Computed values

Q: What does r2SCAN on r2SCAN+rVV10 geometries give for the reaction Si-O + NH3 → Si-NH2 + H-O of one molecule with one Si-O bond in SiO2 in non-crystalline form (at one 1.63 Å bond picked for a low transition state, with the attacked Si bonded to 4 O, and the leaving O to 2 Si at an angle of 143° to the bond) (remark: barely checked against measurements; a learned potential made the glass; other bonds change too; probably about 0.2 eV too low, to judge by coupled cluster on molecules; includes the molecule's move from another atom, where it may react more easily)?
A: The barrier height from the molecule's lowest-energy configuration adjacent to the bond is 0.99 eV.

Q: What does rev-vdW-DF2//r2SCAN+rVV10 give for the reaction Si-H* + Mo(MeCp)(CO)2(NO) → Si-Mo(CO)2(NO)* + MeCpH (Mo(MeCp)(CO)2(NO) = dicarbonyl(methylcyclopentadienyl)(nitrosyl)molybdenum) on Si(100)-(2×1), with one H on each dimer atom (1.18 nm² cell) (remark: r2SCAN+rVV10 missed its lab check on barriers)?
A: The activation energy Ea referenced to the adsorbed state is 2.03 eV and the ETS relative to the separated reactants is 1.50 eV.